First-principles data

Crystal & Space group & System & Theory & Remark & Isotropic ¹¹B hyperfine coupling constant [MHz] & Axial part b of the boron-11 hyperfine tensor (where A∥ = a + 2b) [MHz] \\
\hline
h-BN & P63/mmc & B on N's site next to Mg on B's site, at the measured lattice, charge 0, spin 1/2, about C1 symmetry, nucleus: B with 2 B at 1.60 to 1.61 Å, part of the defect and with the most spin & r2SCAN on HSE06 geometries & in a test radical the isotropic part was over 25% off the all-electron value & 184 & 32.7 \\